| Formula | Symmetry | Case | Method | Remark | Result |
|---|---|---|---|---|---|
| pristine Ru(0001) | - | surface Ru atom (bonded to 9 Ru, and to I of the adsorbate; level with the adsorbate-free surface's top heavy atom; one of 3 alike) beside reacted EtI (split into C2H5 (on Ru) and I (on Ru)), adsorbate coverage of 0.99 per nm² | r2SCAN on r2SCAN+rVV10 geometries | other products may be lower | initial-state Bader charge of Ru (no core hole) -0.01 e; Ru Bader charge (core-hole state, incl. hole charge) -0.29 e |
| amorphous InGaZnO4 of low density (5.53 g/cm³) | - | Zn atom (bonded to 4 O; 2.97 Å from the defect) at an O vacancy holding one H (charge -1; as H on metal; the missing O was bonded to 1 In, 1 Ga and 1 Zn; nearest metals Zn at 1.8 Å, In at 2.4 Å, Ga at 2.8 Å, In at 2.9 Å and Zn at 3.0 Å) | r²SCAN | such values missed their lab check; a learned potential made the glass; metals trap two of the electrons, and in HSE06 such forms are almost never as stable as charge +1; includes a lasting rearrangement of the glass | ⁶⁷Zn quadrupole coupling C_Q (eQV_zz/h) 6.7 MHz; electric field gradient asymmetry parameter 0.57 |
| BF(a) → B(a) + F(a) dissociation step on the Mo(110) facet | - | - | harmonic transition-state theory on r2SCAN+rVV10//rev-vdW-DF2 | the same calculation in rev-vdW-DF2 missed its lab check on barriers | log10(kf/s⁻¹) at 200 °C -3.1; log10(kf/s⁻¹) at 300 °C -0.3; log10(kf/s⁻¹) at 400 °C 1.6; lg(k_rev/s⁻¹) at 300 °C, site-normalised, unit coverages 1.7 |
| zinc(II) oxide | - | Ce(Zn) | r2SCAN with HSE06 band edges | such peaks were too low in GaN; not checked against measurements | peak emission energy Eem for hole capture at charge +1 (if radiative) 1.16 eV |
| gas-phase reaction CH2CHOH → CH2CO + H2 | - | - | optB88-vdW//PBE0-D3(BJ) | the same calculation in ωB97M-V missed its lab check on main-group barriers | single-step activation enthalpy at 298 K 318.6 kJ mol⁻¹ |
| intragranular diffusion of H in bulk Rh | - | - | r²SCAN | this method missed its lab check | activation energy for diffusion (including any defect formation energy) 0.38 eV |
| gallium(III) arsenide | - | O(As), uncharged, unpaired electrons: 1, O shifted off its ideal site, 1E20 defects per cm³ | PBEsol (partly with r2SCAN force constants) + T-matrix and Boltzmann transport | the same calculation in r2SCAN missed its lab check; leaves out scattering by the defect's spin or reorientation; rough, as it relaxed to another structure than r2SCAN's; that move may be an artifact of one k-point | decrease in the lattice contribution to the thermal conductivity at 300 K 34 %; defect contribution to the thermal resistivity at 300 K 14 m K/kW |
| Si(110) surface with all other sites capped by H | - | band of the scissor of SiH2 bonded to C and Si (one mode per cell) at the reacting site before the step SiH2CH3* → SiH* + CH4(g) (at two bonded surface atoms (Si-SiH2CH3 and Si-H)), 1.3 nm² surface cell | GGA-PBEsol | not checked against measurements; rough, from few k-points | absolute IR intensity A per cell (E ∥ surface, both directions summed) 110 km/mol |
| amorphous Al2O3 with 7.2×10¹⁴ OH/cm² | - | reaction [C6H5N]H* + AlMe3 → [C6H5N]AlMe2* + CH4 (AlMe3 = trimethylaluminium) at a full inhibitor layer of aniline (bound by aniline + OH* → C6H6N* + H2O; 4.5 per nm²), surface cell area 1.11 nm² | ωB97M-V//r2SCAN+rVV10 | not checked against measurements; one patch of a glass that a learned potential made; the slab has a lower form | ETS − E(separated reactants) 1.46 eV; ETS − EIS, with the adsorbed state as initial state (IS) 1.99 eV; reaction energy to the adsorbed products, relative to the separated reactants 0.17 eV; ΔE_rxn (separated reactants → separated products) -0.15 eV |
| a-HfO2 with OH coverage of 6.7 nm⁻² | - | surface O atom (bonded to H and Hf, and to Mo of the adsorbate; accepting an H bond from O; 1.8 Å below the adsorbate-free surface's top heavy atom) beside the adsorbed product of the step O-H* + MoO2Cl2 → O-MoO2Cl* + HCl, adsorbate coverage of 0.84 per nm² | r2SCAN+rVV10 | one small patch, and a learned potential made the glass; the product may have lower forms | bond length d(O-H) 0.97 Å; bond length d(O-Hf) 2.21 Å; O–Mo bond length to the adsorbate 2.12 Å; H···acceptor distance of the hydrogen bond accepted from O 2.18 Å |
| heavily doped Si (Fd-3m) with Ga substituting for 1.85% of the host atoms (9.2×10²⁰ cm⁻³) | - | neutral dopants in a periodic supercell, undoped r2SCAN lattice parameters | r²SCAN | - | mean Δa/a0 (free cell) 0.086 %; Δa/a per unit doping concentration 0.94 Å^3 |
| PdZrSb | Pnma, No. 62 | r2SCAN-relaxed structure, b < a < c | LAK + Boltzmann transport with a constant mean free path | the same calculation in r2SCAN missed its lab check | 295 K Hall concentration (unsigned, from the mean Hall coefficient) 0.733 ×10²² cm⁻³; Hall mobility per nm of mean free path at 295 K 3.10 cm2/V·s |
| NH2/NH-terminated β-Si3N4(0001) (6.0 NH2/nm², 6.0 NH/nm²) | - | etch step (*N)2(*NH)SiF + H2S(g) → (*N)2SiF(SH)···*NH2 (H2S adding across the Si-N back bond (to *NH)), cell area 1.50 nm² | transition-state theory on r2SCAN+rVV10 | this method missed its lab check on barriers | log base 10 of the number of barrier crossings per second per open site from the gas at 25 °C and 1 Torr -17.9; log base 10 of the number of barrier crossings per second per open site from the gas at 250 °C and 1 Torr -9.6; log base 10 of the number of barrier crossings per second per open site from the gas at 600 °C and 1 Torr -5.1; log10(k/s⁻¹) for barrier crossing from the adsorbed state at 25 °C -12.8; log10(k/s⁻¹) for barrier crossing from the adsorbed state at 250 °C -2.7; log10(k/s⁻¹) for barrier crossing from the adsorbed state at 600 °C 2.6 |
| Ir | Fm-3m | F migration by the interstitial mechanism | r2SCAN+rVV10 on rescaled r2SCAN geometries | not checked against measurements | activation barrier for 3D migration neglecting zero-point vibrational energy 1.57 eV; ZPE-corrected 3D migration barrier (ZPE from r2SCAN) 1.54 eV |
| amorphous In-Ga-Zn oxide (In:Ga:Zn = 1:1:4) | - | O atom (of a hydroxyl; neighbours Zn at 2.06 Å (which has 5 O), In at 2.12 Å (6 O); H at 0.971 Å; 0.97 Å from the defect) at interstitial H (charge -1; as a hydroxyl; nearest metals In at 2.4 Å, Zn at 2.5 Å, In at 2.6 Å, Zn at 2.6 Å and Ga at 3.5 Å) | LAK ΔSCF on r2SCAN geometries | a learned potential made the glass; it may ionize in a larger cell; metals trap two of the electrons, and in HSE06 such forms are almost never as stable as charge +1; without the cell's charged background, about 0.2 eV higher per unit of positive charge | O 1s XPS binding energy shift vs. the mean over O atoms in the defect-free film 0.35 eV |
| hydroxyl-covered monoclinic ZrO2(-111) with a bridging OH density of 4.5 × 10¹⁴ cm⁻² | - | surface Zr atom (bonded to 6 O; 1.3 Å below the adsorbate-free surface's top heavy atom) beside reacted Cl2 (split into Cl (on Zr) and ClHO (with OH from the slab, on Zr)), adsorbate coverage of 0.75 per nm² | HSE06 ΔSCF on r2SCAN+rVV10 geometries | its lab check passed, but had no case like this; other products may be lower; less sure for a transition metal in a compound | Zr 3d5/2 core-level shift with respect to the substrate line 0.42 eV |
| the fcc Ir(111) / Pd3Si-terminated Fe2P-type Pd2Si(0001) junction | - | listed from the bottom up, matched at 16:3 surface cells, strained by up to 1.5%, each crystal's close-packed rows turned from the last one's by 21° | r2SCAN + Landauer transport | this method missed its lab check on sharp joins of pure metals; an idealized interface | specific resistance 2.59 fΩ m²; mean electron reflectivity seen from the lower Ir 86.0 %; mean R for electrons entering the interface from the upper Pd2Si 47.0 %; G/A (Landauer) 0.2572 ×10¹⁵ S/m² |
| elementary step Me-amd_ads + CH3OH_ads → HMe-amd_ads + CH3O_ads on the (111) facet of Ni | - | HMe-amd: N,N'-dimethylacetamidine, Me-amd: N,N'-dimethylacetamidinate | RPBE//rev-vdW-DF2 | - | ΔE‡ from the separately adsorbed reactants 0.66 eV |
| OH-terminated α-quartz SiO2(0001) (geminal silanols, 9.7 OH/nm²) | - | etch step (*O)SiF3 + H2S(g) → *OH + SiF3(SH)(g) (H2S breaking the last Si-O back bond; once the site has reacted with 1 HF), cell area 1.44 nm² | rev-vdW-DF2//r2SCAN+rVV10 | r2SCAN+rVV10 missed its lab check on barriers | E(TS) − E(adsorbed reactants) 1.82 eV; relative TS energy (separated reactants = 0) 1.41 eV; ΔE‡_rev (adsorbed products → TS) 1.25 eV |
| bare Cu(111) | - | reaction Mo(NtBu)2(NMe2)2 → Mo(NtBu)2(NMe2)* + NMe2* (Mo(NtBu)2(NMe2)2 = bis(tert-butylimido)bis(dimethylamido)molybdenum), 1.48 nm² cell, gas at 10 Pa | transition-state theory on r2SCAN+rVV10 | this method missed its lab check on sticking probabilities; the product can fall back, so it assumes a further step that takes 1 s | log10 of the site-normalized net reaction rate in s⁻¹ at 150 °C, with competing channels neglected 3.9; log10 of the site-normalized net reaction rate in s⁻¹ at 250 °C, with competing channels neglected 4.0; log10 of the site-normalized net reaction rate in s⁻¹ at 350 °C, with competing channels neglected 1.8; log10 of the site-normalized net reaction rate in s⁻¹ at 450 °C, with competing channels neglected -0.7 |
| CH3CHO/CoSi2(111) (Si-terminated) | - | - | rev-vdW-DF2 | this method missed its lab check on binding energies | Gibbs adsorption energy within the harmonic approximation at 200 °C and 10 Pa 0.34 eV; Gibbs adsorption energy within the harmonic approximation at 300 °C and 10 Pa 0.62 eV; Gibbs adsorption energy within the harmonic approximation at 400 °C and 10 Pa 0.90 eV |
| Ca/Zr co-substituted wurtzite AlN with cation-site fractions of 16.7% Ca and 16.7% Zr | - | (0001)-oriented film at +3% biaxial strain, single Al32Ca8Zr8N48 special quasirandom structure, monodomain | LDA | not checked against measurements | 33 component of the piezoelectric stress tensor e 3.00 C/m2; 31 component of the piezoelectric stress tensor e -0.55 C/m2; 15 component of the piezoelectric stress tensor e -0.15 C/m2; effective piezoelectric stress coefficient e31,f of a clamped film -2.78 C/m2 |
| reaction MoO2Cl(g) + e⁻ → MoOCl⁻(g) + O(g) | - | - | B2GP-PLYP-D3(BJ)//ωB97X-D3(BJ) | not checked against measurements; a ground state's spin is unsure | Eth (thermochemical, 0 K) 5.04 eV |
| Pca2₁ Hf0.5Zr0.5O2 with Ga on 12.5% and Ta on 12.5% of the cation sites | - | stress-free, Hf12Zr12Ga4Ta4O64 SQS supercell, one configuration | r2SCAN+rVV10 | - | effective number of nearest neighbors of Ga 5.4; average bond length lav of Ga 2.005 Å; effective number of nearest neighbors of Hf 6.5; average bond length lav of Hf 2.117 Å; effective number of nearest neighbors of Zr 6.4; average bond length lav of Zr 2.128 Å |